Al7As2Sb5 in R3m, +1% uniaxial strain along [11-20] by PBEsol -> energy relative to the unstrained cell 0.687 meV/atom, uniaxial stress, positive in tension 0.803 GPa
Sr4SnTe5 in I4/mmm, -1.5% uniaxial strain along [001] by r2SCAN -> energy relative to the unstrained cell 2.313 meV/atom, uniaxial stress, positive in tension -1.385 GPa
GeSi2 in P3m1, -2.4% uniaxial strain along [0001] by r2SCAN -> energy relative to the unstrained cell 7.145 meV/atom, uniaxial stress, positive in tension -4.513 GPa
Sn2Si7C in R3m, +1.5% biaxial strain in the (0001) plane by MACE-MPA-0 (machine-learned potential) -> energy relative to the unstrained cell 4.084 meV/atom, mean in-plane stress, positive in tension 2.035 GPa
Sn3Si7 in I-4m2, -1.5% uniaxial strain along [110] by PBEsol -> energy relative to the unstrained cell 1.402 meV/atom, uniaxial stress, positive in tension -1.185 GPa
MgCdZn2S4 in I-42m, +1.5% uniaxial strain along [110] by PET-OMAD-S+D3(BJ) (machine-learned potential) -> energy relative to the unstrained cell 0.939 meV/atom, uniaxial stress, positive in tension 0.984 GPa
GaAl3Sb3As in Pmm2, -1.5% biaxial strain in the (100) plane by revTPSS -> energy relative to the unstrained cell 4.629 meV/atom, mean in-plane stress, positive in tension -1.784 GPa
magnesium cyanamide (MgCN2) in P63/mmc, -3.6% uniaxial strain along [1-100], other dimensions held by SevenNet-l3i5 (machine-learned potential) -> energy relative to the unstrained cell 5.515 meV/atom, uniaxial stress, positive in tension -4.500 GPa